| Formula | Space group | Case | Theory | Diagonal element of the isotropic on-site force-constant matrix of Zn [eV/Å²] |
|---|---|---|---|---|
| 3C-SiC | F-43m | interstitial Zn, charge +2 | HSE | 21.9 |
| diamond (carbon) | - | Zn<sub>C</sub>, q = -2 | r²SCAN | 37.9 |
| zinc-blende ZnSe | F-43m | - | GGA-PBEsol | 6.3 |
| cubic BN | - | B-site Zn, defect charge of -1 | r²SCAN | 30.1 |